First-principles data

Formula; Symmetry; Case; Theory; Result
In1 Lu1 O8 Ta2; P2, no. 3; biaxial ε_∥ = +3%, (001) plane; DFT-PBEsol; mean electron effective mass 2.16 m_e
lead zirconate; P4mm, no. 99; -; PBE+rVV10L; computed smallest direct gap 2.621 eV